DFT results

Task: estimate the r²SCAN result for CoNi₄Cu (P4/mmm).
Answer: field gradient Vzz (Co) -0.59 ×10²¹ V/m², field gradient's asymmetry (Co) 0.00, quadrupole coupling size (Co) 5.97 MHz, highest NQR line (Co) 1.28 MHz, field gradient Vzz (Cu) -0.16 ×10²¹ V/m² and field gradient's asymmetry (Cu) 0.00

Q: What does r²SCAN+U give for Na2Cr(CO3)(PO4) (P21/m)?
A: The hole mass (along b) is 20 m_e and the hole mass (at 3° from a) is 39 m_e.

Task: estimate the r²SCAN result for Zr₄Ru (I4/m) (remark: metallic, and in good metals electrons carry most of the heat).
Answer: bulk over shear modulus 2.34, longitudinal sound speed 4.89 km/s, transverse sound speed 2.55 km/s, mean sound speed 2.85 km/s, Debye temperature 309 K and minimum lattice thermal conductivity 0.74 W/(m K)

Q: What does r²SCAN+rVV10 give for Ag₂CdSiTe₄ (I-42m)?
A: The distance to the next valence band is 0.00 eV.

Q: What does r²SCAN+rVV10 give for RaPb₄S₅ (Immm)?
A: The electron mass (along a) is 0.26 m_e, the electron mass (along b) is 0.39 m_e and the electron mass (along c) is 1.3 m_e.

Task: estimate the r²SCAN result for orthorhombic CoSe₂.
Answer: plasma frequency 3.01 eV, rms Fermi velocity 4.56 ×10⁵ m/s, resistivity times mean free path 26.8 ×10⁻¹⁶ Ω m², lowest plasma frequency 2.63 eV, highest plasma frequency 3.22 eV and resistivity times mean free path along best axis 22.6 ×10⁻¹⁶ Ω m²

Task: estimate the r²SCAN result for Rb₂ZrF₆ (P-3m1).
Answer: bulk over shear modulus 1.89, longitudinal sound speed 3.45 km/s, transverse sound speed 1.92 km/s, mean sound speed 2.14 km/s, Debye temperature 247 K and minimum lattice thermal conductivity 0.61 W/(m K)

Task: estimate the r²SCAN result for SnV₂O₆ (C2/m).
Answer: sizes of spin moments (with spin-orbit coupling, V) 0.76 μB and net spin moment (with spin-orbit coupling) 2.00 μB per formula unit

Q: What does r²SCAN give for Zr9Mo4Ir (P63/mmc)?
A: The nearest neighbours (Zr–Ir) is 2.66 Å, the nearest neighbours (Mo–Mo) is 2.70 Å and the nearest neighbours (Zr–Mo) is 2.91 Å.

Q: What does HSE06 give for Rb₅VO₄F₂ (Amm2)?
A: The computed band gap is 5.18 eV.

Q: What does r²SCAN give for MgIrSn (Pnma)?
A: The reflectance (450 nm) is 35 %, the reflectance (550 nm) is 45 %, the reflectance (633 nm) is 48 % and the reflectance (650 nm) is 49 %.

Task: estimate the r²SCAN result for Nb₂CrSi₆ (C222).
Answer: nearest neighbours (Si–Si) 2.50 Å, nearest neighbours (Cr–Si) 2.52 Å and nearest neighbours (Nb–Si) 2.57 Å

Q: What does r²SCAN give for Y₂CuZn₇ (P-4m2)?
A: The unscreened plasma energy of free electrons is 6.04 eV, the least unscreened plasma energy over polarisations is 5.48 eV, the lowest plasmon is 13.07 eV, the plasmonic quality −ε1/ε2 at 633 nm is 1.6, the sunlight absorbed by an opaque piece is 28 % and the daylight through a 10 nm film is 51 %.

Q: What does r²SCAN+rVV10 give for Rb₂Po₅ (C2/m)?
A: The states at the Fermi level is 0.062 per eV per atom.

Q: What does r²SCAN give for Lu₂Pt (Pnma)?
A: The formation energy is -1.05 eV/atom.

Task: estimate the r²SCAN+U+rVV10 result for K₂AgFeCl₆ (P2₁/c).
Answer: hole mass (along b) 0.64 m_e and hole mass (along a) 0.74 m_e

Q: What does r²SCAN+rVV10 give for RbMg₂Cd₂As₃ (R-3m)?
A: The electron mass (in the ab plane) is 0.067 m_e and the electron mass (along c) is 0.18 m_e.

Task: estimate the r²SCAN+rVV10 result for BaCuSnSb (Cmcm).
Answer: elastic constant (C11) 76.8 GPa, elastic constant (C12) 37.2 GPa, elastic constant (C13) 41.8 GPa, elastic constant (C22) 94.7 GPa, elastic constant (C23) 35.8 GPa and elastic constant (C33) 89.4 GPa

Q: What does r²SCAN give for Ti₅VRu₄ (P4/mmm)?
A: The net magnetic moment is 0.00 μB/atom.

Q: What does r²SCAN give for Nb₁₀Ge₆N (P-31m)?
A: The elastic constant (C11) is 347 GPa, the elastic constant (C12) is 150 GPa, the elastic constant (C13) is 115 GPa, the elastic constant (C33) is 331 GPa, the elastic constant (C44) is 100 GPa and the elastic constant (C15) is 9.9 GPa.

Q: What does r²SCAN give for LiEuLuS3 (C2/m)?
A: The net magnetic moment is 0.00 μB/atom.

Task: estimate the r²SCAN+U+rVV10 result for (NH₄)₂Fe(C₂O₄)Cl₃·2H₂O (P2₁/m).
Answer: Curie Weiss temperature -7.3 K

Task: estimate the r²SCAN+U result for Zn₃Mn₃O₈ (C2/m).
Answer: net magnetic moment 0.79 μB/atom

Task: estimate the r²SCAN result for La₂MnCdAs₂O₂ (P-4m2).
Answer: nearest neighbours (La–O) 2.40 Å, nearest neighbours (Cd–As) 2.66 Å and nearest neighbours (Mn–As) 2.66 Å